RuIr2Ge (space group Fm-3m) / PET-OMat-S (machine-learned potential) / wavenumber of the lowest-lying optical phonon at the Brillouin zone centre (negative if imaginary): -74.20 cm-1
alpha-SrSiO3 (space group C2/c), +2.4% uniaxial strain along [010] / B3PW91 / calculated band gap: 6.70 eV